DFT results

Within DFT (PBEsol), NiSc$_{2}$B$_{4}$ [No. 72] (with the lattice vectors of Sc$_{2}$NiC$_{4}$) is found to have a density of states within about 0.4 eV of the Fermi energy of 0.455 states/eV per atom.

Within r2SCAN meta-GGA, Ni$_{2}$GeS$_{4}$ [No. 227] (+3% biaxial strain in (001), no Poisson relaxation) is found to have a density of states within about 0.4 eV of the Fermi energy of 0.737 states/eV per atom, a ΔE vs. the undeformed cell of 17.60 meV/atom and a ⟨σ$_{∥}$⟩ (tension positive) of 5.165 GPa.

Sn$_{6}$CoMn$_{5}$ [No. 71] was studied in DFT (PBEsol), where its density of states within about 0.4 eV of the Fermi energy equals 0.628 states/eV per atom, its spin polarization ratio near the Fermi energy equals -34.19 % and its max. atomic spin moment m$_{s}$ equals 2.291 μ_B.

W$_{2}$BaO$_{4}$ [No. 141] was studied in SCAN+rVV10, where its density of states within about 0.4 eV of the Fermi energy equals 0.711 states/eV per atom.

Within DFT (PBEsol), Sn$_{2}$Ti$_{3}$Hf [No. 156] is found to have a density of states within about 0.4 eV of the Fermi energy of 0.857 states/eV per atom and a relative energy E$_{rel}$ (reference: P$\bar{6}$m2 ordering) of -39.58 meV/atom.

Al$_{5}$Ru$_{6}$Ti [No. 65] was studied in DFT (PBEsol), where its density of states within about 0.4 eV of the Fermi energy equals 0.736 states/eV per atom.

In$_{3}$NiCo$_{2}$ [No. 139] (ordered, space group I4/mmm, 56% unlike pairs) was studied in PBEsol+SOC, where its density of states within about 0.4 eV of the Fermi energy equals 0.720 states/eV per atom, its max. atomic spin moment m$_{s}$ equals 0.663 μ_B, its largest absolute orbital contribution to an atom's magnetic moment equals 0.058 μ_B and its relative energy E$_{rel}$ (reference: P4/mmm ordering) equals 2.852 meV/atom.

Ge5Se6 [R-3m] (on the lattice of Sn5Se6) was studied in r²SCAN+rVV10, where its density of states within about 0.4 eV of the Fermi energy equals 0.414 states/eV per atom.

Pt$_{3}$Pd$_{5}$V$_{4}$ [No. 5] was studied in SOGGA, where its density of states within about 0.4 eV of the Fermi energy equals 0.766 states/eV per atom.

PtNiMg$_{4}$S$_{8}$ [No. 12] (-1.6% strain applied along the [100] axis) was studied in HSE06 hybrid DFT (remark: doubtful: the average over energy may be far from the value at the Fermi level itself, and can even change the other way), where its density of states within about 0.4 eV of the Fermi energy equals 0.158 states/eV per atom.

Co$_{4}$Mn$_{3}$Ge [No. 69] was studied in BEEF-vdW, where its density of states within about 0.4 eV of the Fermi energy equals 0.629 states/eV per atom, its spin polarization ratio near the Fermi energy equals 76.30 % and its max. atomic spin moment m$_{s}$ equals 2.931 μ_B.

Within DFT-LDA, Ta3ReS8 [P-6m2] (+4.5% biaxial strain in the (0001) plane) is found to have a density of states within about 0.4 eV of the Fermi energy of 0.639 states/eV per atom.

Within DFT (PBEsol), Ni$_{4}$PtCoW$_{6}$ [No. 38] ((100) in-plane biaxial strain of -3%) is found to have a density of states within about 0.4 eV of the Fermi energy of 0.797 states/eV per atom, a ΔE vs. the undeformed cell of 49.19 meV/atom and a ⟨σ$_{∥}$⟩ (tension positive) of -20.35 GPa.

Sc5Ge3 [P63/mcm] (+2.4% uniaxial strain along [1-100], other dimensions held) was studied in HISS, where its density of states within about 0.4 eV of the Fermi energy equals 0.405 states/eV per atom, its ΔE vs. the undeformed cell equals 7.781 meV/atom and its uniaxial normal stress (compression negative) equals 5.050 GPa.

Within mBEEF, Bi$_{2}$Zn$_{2}$InTl [No. 8] is found to have a density of states within about 0.4 eV of the Fermi energy of 0.396 states/eV per atom.

SnCo$_{4}$Nb$_{8}$Sb$_{3}$ [No. 8] ((100) in-plane biaxial strain of -2.4%) was studied in BEEF-vdW, where its density of states within about 0.4 eV of the Fermi energy equals 0.928 states/eV per atom.